When Ta3Fe5Be2 [P4/mbm] is calculated with DFT (r2SCAN), the shear modulus is 93 GPa and the Young's modulus is 235 GPa.
When Zn2SI2 [P3m1] is calculated with r²SCAN+rVV10, the shear modulus is 15 GPa and the Young's modulus is 39 GPa.
When CmSiO4 [I4_1/amd] is calculated with DFT (r2SCAN), the shear modulus is 60 GPa and the Young's modulus is 157 GPa.
When CoGe [P-62m] is calculated with DFT (r2SCAN), the shear modulus is 100 GPa and the Young's modulus is 252 GPa.
We ran DFT (r2SCAN) on Ca6Au2Si9 [Fmm2] and found that its shear modulus is 44 GPa.
We ran r²SCAN+rVV10 on HfCl4 (hafnium tetrachloride) [P2/c] and found that its shear modulus is 8 GPa and its Young's modulus is 21 GPa.
We ran DFT (r2SCAN) on YHf2ZrN4 [P2_1/m] and found that its shear modulus is 159 GPa and its Young's modulus is 390 GPa.
We ran r²SCAN+rVV10 on La2ReO5 [I4/m] and found that its shear modulus is 61 GPa and its Young's modulus is 162 GPa.
We ran DFT (r2SCAN) on CsTh2Te3 [P-3m1] and found that its shear modulus is 15 GPa and its Young's modulus is 41 GPa.
When Bi2TeO6 [P2_12_12_1] is calculated with DFT (r2SCAN), the shear modulus is 17 GPa and the Young's modulus is 47 GPa.
We ran DFT (r2SCAN) on Er3Ni7B2 [P6_3/mmc] and found that its shear modulus is 78 GPa and its Young's modulus is 200 GPa.
We ran DFT (r2SCAN) on Zr5Sb4 [P6_3/mcm] and found that its shear modulus is 51 GPa and its Young's modulus is 133 GPa.
We ran DFT (r2SCAN) on Sc2RuAl3 [P6_3/mmc] and found that its shear modulus is 75 GPa and its Young's modulus is 187 GPa.
We ran r²SCAN+rVV10 on Ta2O5 [Imma] and found that its shear modulus is 37 GPa and its Young's modulus is 99 GPa. In experiments on Ta2O5 (amorphous), the Young's modulus is 140 GPa (500 nm thick deposited film, nanoindentation). In experiments on Ta2O5 (phase not stated), the shear modulus is 58 GPa (effective C44 of textured sputtered film, surface acoustic waves).
We ran DFT (r2SCAN) on perovskite strontium chromite and found that its shear modulus is 114 GPa and its Young's modulus is 286 GPa.
When Cu24Ge7Te [Imm2] is calculated with DFT (r2SCAN), the shear modulus is 45 GPa and the Young's modulus is 122 GPa.
We ran r²SCAN+rVV10 on Ta17Se3S4 [P4/nmm] and found that its shear modulus is 63 GPa and its Young's modulus is 157 GPa.
When Zr19Te36 [P-3m1] is calculated with DFT (r2SCAN), the shear modulus is 23 GPa and the Young's modulus is 57 GPa.
We ran DFT (PBEsol) on ordered Ge0.5Si0.5O2 [C222_1] and found that its shear modulus is 30 GPa and its Young's modulus is 57 GPa.
When Cs3Ta2As4O12Cl [P-1] is calculated with DFT (r2SCAN), the shear modulus is 13 GPa and the Young's modulus is 33 GPa.
When La4Os12Ir3As49 [R3] is calculated with DFT (r2SCAN), the shear modulus is 90 GPa and the Young's modulus is 223 GPa.
We ran DFT (r2SCAN) on Fe6CoGe [P4/mmm] and found that its shear modulus is 71 GPa and its Young's modulus is 187 GPa.
When Hf3Ta3C5 [Cm] is calculated with DFT (r2SCAN), the shear modulus is 164 GPa and the Young's modulus is 400 GPa.
When GaTaO4 [Pbcn] is calculated with DFT (r2SCAN), the shear modulus is 125 GPa and the Young's modulus is 321 GPa.